First-principles data

An In atom (bonded to 5 O at 2.08 to 2.41 Å) in a-InGaZnO4 at a low density of 4.75 g/cm³ (pristine, quenched model 8) was studied in r²SCAN with semicore states (remark: such values missed their lab check, which had only other elements; a learned potential made the glass), where its ¹¹⁵In NQCC (C_Q) equals -182 MHz. An In atom (bonded to 6 O at 2.11 to 2.34 Å) in amorphous In-Ga-Zn oxide (In:Ga:Zn = 4:1:1) (defect-free, quenched sample 1) was studied in r²SCAN with semicore states (remark: such values missed their lab check, which had only other elements; a learned potential made the glass; the sign means little, as η is near 1), where its ¹¹⁵In NQCC (C_Q) equals 210 MHz. An In atom (bonded to 4 O and 1 H; to 5 O without the defect; 1.93 Å from the defect) at an O vacancy holding two H (charge +2; as one H on metal and a hydroxyl; the missing O was bonded to 1 In and 3 Zn; nearest metals In at 2.0 Å, Zn at 2.1 Å, Zn at 2.3 Å, Zn at 2.8 Å and Zn at 3.1 Å) in amorphous In-Ga-Zn oxide (In:Ga:Zn = 3:1:1) was studied in r2SCAN meta-GGA (remark: such values missed their lab check, which had only other elements; a learned potential made the glass), where its ¹¹⁵In NQCC (C_Q) equals 82 MHz and its quadrupolar asymmetry equals 0.43. An In atom (bonded to 6 O; 3.60 Å from the defect) at interstitial H (charge +1; as a hydroxyl; nearest metals In at 2.6 Å, In at 2.6 Å, In at 2.8 Å, In at 2.8 Å and In at 3.5 Å) in a-In2O3 was studied in r2SCAN meta-GGA (remark: such values missed their lab check, which had only other elements; a learned potential made the glass; the sign means little, as η is near 1), where its ¹¹⁵In NQCC (C_Q) equals -156 MHz and its quadrupolar asymmetry equals 0.93. Within HSE06 on r²SCAN geometries, an In atom (bonded to 5 O at 2.04 to 2.40 Å) in amorphous In-Ga-Zn oxide (In:Ga:Zn = 2:1:2) (defect-free, quenched sample 4) (remark: such values missed their lab check, which had only other elements; a learned potential made the glass) is found to have a ¹¹⁵In NQCC (C_Q) of 273 MHz. Within r2SCAN meta-GGA, an In atom (bonded to 5 O and 1 H; to 6 O without the defect; 2.05 Å from the defect) at an O vacancy holding two H (charge +2; as one H on metal and a hydroxyl; the missing O was bonded to 2 In and 2 Ga; nearest metals Ga at 2.0 Å, In at 2.2 Å, Ga at 2.2 Å, In at 2.7 Å and Ga at 3.4 Å) in amorphous In-Ga-O with In:Ga = 3:1 (remark: such values missed their lab check, which had only other elements; a learned potential made the glass) is found to have a ¹¹⁵In NQCC (C_Q) of -200 MHz and a quadrupolar asymmetry of 0.50. An In atom (bonded to 5 O; 3.81 Å from the defect) at an O vacancy holding one H (charge +1; as H on metal; the missing O was bonded to 1 Ga and 2 Zn; nearest metals Ga at 1.9 Å, Zn at 2.0 Å, Zn at 2.8 Å, Zn at 3.0 Å and Zn at 3.3 Å) in amorphous mixed oxide of indium, gallium and zinc in the atomic proportions 2:1:1 was studied in LAK on r²SCAN geometries (remark: such values missed their lab check, which had only other elements; a learned potential made the glass), where its ¹¹⁵In NQCC (C_Q) equals 284 MHz. Within r2SCAN meta-GGA, an In atom (with a share of the trapped electrons; neighbours O at 2.09, 2.11 and 2.19 Å; nearest metal In at 2.81 Å; 3.85 Å from the defect) at interstitial H (charge -1; as a hydroxyl; nearest metals Zn at 2.4 Å, Ga at 2.5 Å, In at 2.6 Å, In at 2.7 Å and In at 2.8 Å) in amorphous mixed oxide of indium, gallium and zinc in the atomic proportions 5:1:3 (remark: such values missed their lab check, which had only other elements; a learned potential made the glass; metals trap two of the electrons, and in HSE06 such forms are almost never as stable as charge +1) is found to have a ¹¹⁵In NQCC (C_Q) of -295 MHz and a quadrupolar asymmetry of 0.64. An In atom (bonded to 6 O; 2.60 Å from the defect) at an O vacancy (charge +2; the missing O was bonded to 3 In and 1 Zn; nearest metals Zn at 1.9 Å, In at 2.3 Å, In at 2.6 Å, In at 2.7 Å and In at 3.2 Å) in amorphous In-Zn-O with In:Zn = 2:1 was studied in LAK on r²SCAN geometries (remark: such values missed their lab check, which had only other elements; a learned potential made the glass), where its ¹¹⁵In NQCC (C_Q) equals -277 MHz. Within r²SCAN with semicore states, an In atom (bonded to 5 O at 2.05 to 2.23 Å) in amorphous In-Ga-Zn oxide (In:Ga:Zn = 10:1:1) (defect-free, quenched sample 2) (remark: such values missed their lab check, which had only other elements; a learned potential made the glass) is found to have a ¹¹⁵In NQCC (C_Q) of 297 MHz. An In atom (bonded to 6 O at 2.13 to 2.30 Å) in amorphous mixed oxide of indium, gallium and zinc in the atomic proportions 4:2:3 (pristine, quenched model 4) was studied in HSE06 on r²SCAN geometries (remark: such values missed their lab check, which had only other elements; a learned potential made the glass), where its ¹¹⁵In NQCC (C_Q) equals -199 MHz. An In atom (bonded to 5 O at 2.04 to 2.17 Å) in amorphous mixed oxide of indium, gallium and zinc in the atomic proportions 3:1:2 (pristine, quenched model 2) was studied in HSE06 on r²SCAN geometries (remark: such values missed their lab check, which had only other elements; a learned potential made the glass), where its ¹¹⁵In NQCC (C_Q) equals -193 MHz. Within LAK on r²SCAN geometries, an In atom (bonded to 5 O; 3.60 Å from the defect) at interstitial H (charge +1; as a hydroxyl; nearest metals Zn at 2.4 Å, In at 2.8 Å, Zn at 2.8 Å, Zn at 2.8 Å and In at 2.9 Å) in amorphous In-Zn-O with In:Zn = 1:5 (remark: such values missed their lab check, which had only other elements; a learned potential made the glass; includes a lasting rearrangement of the glass) is found to have a ¹¹⁵In NQCC (C_Q) of -170 MHz. Within r²SCAN with semicore states, an In atom (bonded to 6 O at 2.08 to 2.25 Å) in amorphous In-Ga-O with In:Ga = 2:1 (pristine, quenched model 2) (remark: such values missed their lab check, which had only other elements; a learned potential made the glass) is found to have a ¹¹⁵In NQCC (C_Q) of -171 MHz. An In atom (bonded to 5 O; 3.84 Å from the defect) at an O vacancy holding two H (charge +2; as one H on metal and a hydroxyl; the missing O was bonded to 1 In, 2 Ga and 1 Zn; nearest metals Ga at 1.7 Å, Ga at 2.2 Å, In at 2.4 Å, Zn at 2.5 Å and Zn at 3.6 Å) in amorphous mixed oxide of indium, gallium and zinc in the atomic proportions 1:2:1 was studied in r2SCAN meta-GGA (remark: such values missed their lab check, which had only other elements; a learned potential made the glass), where its ¹¹⁵In NQCC (C_Q) equals 242 MHz and its quadrupolar asymmetry equals 0.69. Within LAK on r²SCAN geometries, an In atom (bonded to 4 O and 1 H; to 5 O without the defect; 1.86 Å from the defect) at an O vacancy holding one H (charge +1; as H on metal; the missing O was bonded to 1 In and 3 Zn; nearest metals Zn at 1.9 Å, In at 2.1 Å, Zn at 2.3 Å, Zn at 2.8 Å and Zn at 3.2 Å) in amorphous In-Zn-O with In:Zn = 1:3 (remark: such values missed their lab check, which had only other elements; a learned potential made the glass) is found to have a ¹¹⁵In NQCC (C_Q) of -274 MHz.